DFT (LDA) predicts that LiPtIn2 [Fm-3m] has an average DOS within approximately ±0.2 eV of the Fermi level of 0.243 states/eV per atom and a mean Fermi speed of 10.98 10⁵ m/s.

BEEF-vdW predicts that rhombohedral zinc silicide ZnSi [R-3m, #166] has a ρλ along the c-axis of 6.744 10⁻¹⁶ Ω m².

DFT-r2SCAN predicts that cubic Li-Mg-Pt-Bi compound LiMgPtBi [F-43m, #216] has an average DOS within approximately ±0.2 eV of the Fermi level of 0.166 states/eV per atom, a mean Fermi speed of 7.023 10⁵ m/s, a polycrystalline shear modulus in the Voigt-Reuss-Hill approximation of 20.65 GPa, a Young's modulus (Voigt–Reuss–Hill average) of 57.19 GPa, a second-order elastic constant C11 of 95.85 GPa and a second-order elastic constant C12 of 75.83 GPa.

GFN1-xTB (tight binding) predicts that AlB4P3As2 [R3m] has a mean atomic volume of 14.1 Å³/atom.